DFT results

We ran rev-vdW-DF2 on an ordered monolayer of the phosphonic acid C10H6F17O3P (R-PO(OH)2 → RPO3* + H2, R = 1H,1H,2H,2H-perfluorodecyl) on bare Ta(110) (3.26 molecules per nm², 1 per cell) and found that its count of tail torsion angles in the gauche state is 0 per cell, its ⟨N_bonds⟩ (molecule–surface) is 5 per molecule and its bond length ⟨r(O_mol–Ta_surf)⟩ is 2.26 Å.
When an ordered monolayer of the sulfonic acid C18H38O3S (R-SO3H → RSO3* + ½ H2, R = octadecyl) on clean NiAl(110) (4.33 molecules per nm², 1 per cell) is calculated with rev-vdW-DF2, the count of tail torsion angles in the gauche state is 0 per cell, the ⟨N_bonds⟩ (molecule–surface) is 2 per molecule and the bond length ⟨r(O_mol–Al_surf)⟩ is 1.92 Å.
We ran rev-vdW-DF2 on an ordered monolayer of the phosphonic acid C11H23O3P (R-PO(OH)2 → RPO3H* + H*, R = undec-10-enyl, H* on a surface anion) on pristine m-ZrO₂(1̄11) (2.25 molecules per nm², 1 per cell) (remark: protons moved, so the layer isn't quite the equation's product) and found that its count of tail torsion angles in the gauche state is 0 per cell, its ⟨N_bonds⟩ (molecule–surface) is 3 per molecule and its bond length ⟨r(O_mol–Zr_surf)⟩ is 2.18 Å.
When an ordered monolayer of the phosphonic acid C11H25O3P (R-PO(OH)2 → RPO3H* + ½ H2, R = undecyl) on clean Rh(111) (4.02 molecules per nm², 1 per cell) is calculated with rev-vdW-DF2, the count of tail torsion angles in the gauche state is 0 per cell, the ⟨N_bonds⟩ (molecule–surface) is 2 per molecule and the bond length ⟨r(O_mol–Rh_surf)⟩ is 2.12 Å.
When an ordered monolayer of the alkyne C10H18 (R-C≡CH → RCC* + ½ H2, R = octyl) on clean Ir(111) (5.24 molecules per nm², 1 per cell) is calculated with rev-vdW-DF2, the count of tail torsion angles in the gauche state is 0 per cell, the ⟨N_bonds⟩ (molecule–surface) is 4 per molecule and the bond length ⟨r(C_mol–Ir_surf)⟩ is 2.08 Å.
We ran rev-vdW-DF2 on an ordered monolayer of the phosphonic acid C11H23O3P (R-PO(OH)2 → RPO3H* + H*, R = undec-10-enyl, H* on a surface anion) on bare wurtzite ZnO(10-10) (2.98 molecules per nm², 1 per cell) and found that its count of tail torsion angles in the gauche state is 0 per cell, its ⟨N_bonds⟩ (molecule–surface) is 2 per molecule and its bond length ⟨r(O_mol–Zn_surf)⟩ is 1.96 Å.
We ran rev-vdW-DF2 on an ordered monolayer of the sulfonic acid C4H10O3S (R-SO3H → RSO3* + H*, R = butyl, H* on a surface anion) on bare tetragonal SrTiO3(001), SrO-ended (4.95 molecules per nm², 3 per cell) and found that its count of tail torsion angles in the gauche state is 0 per cell, its ⟨N_bonds⟩ (molecule–surface) is 4 per molecule and its bond length ⟨r(O_mol–Sr_surf)⟩ is 2.72 Å.
When an ordered monolayer of the carboxylic acid C7H5F9O2 (R-COOH → RCOO* + H*, R = 1H,1H,2H,2H-perfluorohexyl, H* on a surface anion) on pristine α-Al₂O₃(0001) (2.04 molecules per nm², 2 per cell) is calculated with rev-vdW-DF2 (remark: includes a rearrangement of the surface; a surface atom has sunk, which raises the work function, and another form may be as low), the count of tail torsion angles in the gauche state is 1 per cell, the ⟨N_bonds⟩ (molecule–surface) is 2 per molecule, the bond length ⟨r(O_mol–Al_surf)⟩ is 1.89 Å and the adsorbate–substrate bond distance r(F–Al) is 2.05 Å.
When an ordered monolayer of the carboxylic acid C9H18O2 (R-COOH → RCOO* + H*, R = octyl, H* on a surface anion) on bare Ga₂O₃(010) in its β phase (4.37 molecules per nm², 3 per cell) is calculated with rev-vdW-DF2, the count of tail torsion angles in the gauche state is 0 per cell, the ⟨N_bonds⟩ (molecule–surface) is 2 per molecule and the bond length ⟨r(O_mol–Ga_surf)⟩ is 2.06 Å.
When an ordered monolayer of the phosphonic acid C18H39O3P (R-PO(OH)2 → RPO3* + H2, R = octadecyl) on bare Ag(111) (3.47 molecules per nm², 1 per cell) is calculated with rev-vdW-DF2, the count of tail torsion angles in the gauche state is 0 per cell, the ⟨N_bonds⟩ (molecule–surface) is 6 per molecule and the bond length ⟨r(O_mol–Ag_surf)⟩ is 2.36 Å.
We ran rev-vdW-DF2 on an ordered monolayer of the thiol C10H5F17S (R-SH → RS* + ½ H2, R = 1H,1H,2H,2H-perfluorodecyl) on bare Al(111) (2.9 molecules per nm², 1 per cell) and found that its count of tail torsion angles in the gauche state is 0 per cell, its ⟨N_bonds⟩ (molecule–surface) is 2 per molecule and its bond length ⟨r(S_mol–Al_surf)⟩ is 2.46 Å.
We ran rev-vdW-DF2 on an ordered monolayer of the carboxylic acid C12H24O3 (R-COOH → RCOO* + ½ H2, R = 11-hydroxyundecyl) on clean Au(111) (5.49 molecules per nm², 2 per cell) (remark: without the herringbone reconstruction) and found that its count of tail torsion angles in the gauche state is 0 per cell, its ⟨N_bonds⟩ (molecule–surface) is 2 per molecule and its bond length ⟨r(O_mol–Au_surf)⟩ is 2.23 Å.